{"formula": "clean Si(100)-p(2×2) surface with asymmetric dimers", "case": "surface Si atom (bonded to 3 Si, and to Al of the adsorbate; 0.4 Å below the adsorbate-free surface's top heavy atom) beside intact adsorbed AlMeCl2, adsorbate coverage of 0.85 per nm²", "xc": "r²SCAN+rVV10", "remark": "at best metastable, as a reacted form is lower", "smallest bonded Si–Si distance [Å]": 2.34, "maximum bond distance r_max(Si–Si) [Å]": 2.39, "surface–adsorbate Si–Al bond length [Å]": 2.43}
{"formula": "amorphous InGaZnO4", "case": "O atom (neighbours Ga at 1.87 Å (which has 4 O), Zn at 2.09 Å (3 O), In at 2.09 Å (6 O); 3.26 Å from the defect) at an O vacancy (charge 0; the missing O was bonded to 2 Ga and 1 Zn; nearest metals Ga at 2.3 Å, Zn at 2.7 Å, Ga at 3.1 Å, Ga at 3.2 Å and Zn at 3.5 Å)", "xc": "r²SCAN ΔSCF", "remark": "not checked against measurements; a learned potential made the glass; includes a lasting rearrangement of the glass", "ΔBE(O 1s) relative to the O mean in the defect-free film [eV]": -0.14}